Calculated properties

Task: estimate the SevenNet-l3i5 (machine-learned potential) result for ScIn2GaO6 [R3] (+3% biaxial strain in the (10-10) plane, other dimensions held).
Answer: energy relative to the unstrained structure 23.06 meV per atom and mean biaxial stress (tension positive) 9.505 GPa

Task: estimate the PBEsol result for Ba2ScNbO6 [P4/mmm] (-3% biaxial strain in the (001) plane, other dimensions held).
Answer: energy relative to the unstrained structure 35.70 meV per atom and mean biaxial stress (tension positive) -14.68 GPa